First-principles data

Mo2VReTe8 in Imm2, neutral Re-on-Mo antisite, 24-atom cell, from the pure elements
functional: SevenNet-l3i5 (machine-learned potential)
remark: doubtful: it includes the strain energy of another functional's geometry
ΔE<sub>f</sub>: 1.11 eV

tetragonal Ru<sub>2</sub>PtGa<sub>3</sub> intermetallic in P4/mmm, neutral Ga-on-Ru antisite defect, 24 atoms per supercell, pure elements as reference
functional: PBEsol
ΔE<sub>f</sub>: 1.12 eV

Y8Sb3PTe4 in R-3m, neutral Sb vacancy, 32-atom cell, from the pure elements
functional: r²SCAN+SOC
remark: doubtful: it includes the strain energy of another functional's geometry
ΔE<sub>f</sub>: 3.74 eV

InAl5As6 in C2, neutral As-on-In antisite, 48-atom cell, from the pure elements
functional: r2SCAN
ΔE<sub>f</sub>: 2.11 eV

tetragonal Pd<sub>5</sub>ZnP (palladium zinc phosphide) in P4/mmm, neutral P-on-Zn antisite defect, 28 atoms per supercell, pure elements as reference
functional: SevenNet-0 (machine-learned potential)
ΔE<sub>f</sub>: 0.63 eV

tetragonal YPt<sub>9</sub>Ga<sub>2</sub> intermetallic in P4/mmm, neutral Pt vacancy defect (site 4 of 4), 24 atoms per supercell, pure elements as reference
functional: PET-OMAD-S (machine-learned potential)
ΔE<sub>f</sub>: 1.29 eV

tetragonal Pd<sub>6</sub>AgSb (palladium silver antimonide) in P4/mmm, neutral Ag vacancy defect, 32 atoms per supercell, pure elements as reference
functional: HSE06
remark: doubtful: it includes the strain energy of another functional's geometry
ΔE<sub>f</sub>: 1.65 eV

tetragonal Sc<sub>2</sub>NiAg intermetallic in P4/mmm, neutral Ag-on-Sc antisite defect, 32 atoms per supercell, pure elements as reference
functional: r²SCAN+rVV10
ΔE<sub>f</sub>: 0.62 eV

MoCu3Se4 in P-43m, neutral Se vacancy, 32-atom cell, from the pure elements
functional: r²SCAN+D3(BJ)
ΔE<sub>f</sub>: 3.03 eV

rhombohedral La<sub>8</sub>SnBi<sub>3</sub>Te<sub>4</sub> (lanthanum tin bismuth telluride) in R-3m, neutral La vacancy defect (next to 3 Bi and 3 Te), 32 atoms per supercell, pure elements as reference
functional: LDA
remark: doubtful: it includes the strain energy of another functional's geometry
ΔE<sub>f</sub>: 3.04 eV

In5NAs4 in I-4, neutral As interstitial, 30-atom cell, from the pure elements
functional: HSE06
remark: doubtful: it includes the strain energy of another functional's geometry
ΔE<sub>f</sub>: 3.09 eV

trigonal Hf<sub>3</sub>Zr<sub>3</sub>ZnBi<sub>2</sub> intermetallic in P31m, neutral Bi-on-Zr antisite defect, 27 atoms per supercell, pure elements as reference
functional: HSE06
remark: doubtful: it includes the strain energy of another functional's geometry
ΔE<sub>f</sub>: 2.41 eV

tetragonal Pd<sub>5</sub>SnSi (palladium tin silicide) in P4/mmm, neutral Sn vacancy defect, 28 atoms per supercell, pure elements as reference
functional: PBEsol
ΔE<sub>f</sub>: 3.78 eV

rhombohedral MgAgCl<sub>3</sub> (magnesium silver chloride) in R-3, neutral Ag vacancy defect, 40 atoms per supercell, pure elements as reference
functional: r2SCAN
ΔE<sub>f</sub>: 1.19 eV

TiCu2Al in P2/m, neutral Al-on-Ti antisite, 36-atom cell, from the pure elements
functional: SOGGA
remark: doubtful: it includes the strain energy of another functional's geometry
ΔE<sub>f</sub>: -0.63 eV

rhombohedral KNa<sub>2</sub>Ag<sub>3</sub>P<sub>2</sub> (potassium sodium silver phosphide) in R-3m, neutral H interstitial, 32 atoms per supercell, pure elements as reference
functional: LDA
ΔE<sub>f</sub>: 0.47 eV

trigonal MgCdZn<sub>4</sub>O<sub>6</sub> (magnesium cadmium zinc oxide) in P3, neutral Zn vacancy defect (site 2 of 2), 36 atoms per supercell, pure elements as reference
functional: r²SCAN+D4
ΔE<sub>f</sub>: 6.77 eV

WTiMo2Te8 in P1, neutral Te vacancy (site 2 of 8), 24-atom cell, from the pure elements
functional: PET-OMAD-S (machine-learned potential)
remark: doubtful: it includes the strain energy of another functional's geometry
ΔE<sub>f</sub>: 2.22 eV

NiAgAl3 in P3m1, neutral Ag-on-Ni antisite, 45-atom cell, from the pure elements
functional: r2SCAN
ΔE<sub>f</sub>: 1.88 eV

tetragonal Cd<sub>3</sub>SnS<sub>4</sub> (cadmium tin sulfide) in P4/mmm, neutral Cd vacancy defect (site 2 of 2), 32 atoms per supercell, pure elements as reference
functional: PET-OMAD-S (machine-learned potential)
ΔE<sub>f</sub>: 1.16 eV

Ta4Ni3 in Cmmm, neutral Ta vacancy (14-fold site), 28-atom cell, Ni-rich
functional: GAM
remark: doubtful: it includes the strain energy of another functional's geometry
ΔE<sub>f</sub>: 2.62 eV

monoclinic La<sub>4</sub>SnPTe<sub>2</sub> in P2/m, neutral Te-on-Sn antisite defect, 32 atoms per supercell, pure elements as reference
functional: SOGGA
remark: doubtful: it includes the strain energy of another functional's geometry
ΔE<sub>f</sub>: -1.76 eV

tetragonal BaIn<sub>2</sub>Te<sub>4</sub> (barium indium telluride) in P4/nbm, neutral Te vacancy defect, 28 atoms per supercell, pure elements as reference
functional: HSE06
remark: doubtful: it includes the strain energy of another functional's geometry
ΔE<sub>f</sub>: 1.98 eV

rhombohedral SrRu<sub>2</sub>IrGa<sub>4</sub> intermetallic in R-3m, neutral Ga vacancy defect (4-fold site), 32 atoms per supercell, pure elements as reference
functional: r2SCAN
ΔE<sub>f</sub>: 2.34 eV